With r2SCAN+rVV10, we obtain for In₂SnTe (I4̄2d) a shear modulus of 17 GPa and a Young's modulus of 44 GPa.
Calculations on PdSn (Pnma) with r²SCAN yield a shear modulus of 40 GPa and a Young's modulus of 106.4 GPa.